{"formula": "(1 1 0) Ge₅Si surface", "sg": "C2/m", "case": "7.6 Å film, hydrogen-capped", "xc": "DFT-HSE06", "IP [eV]": 5.16}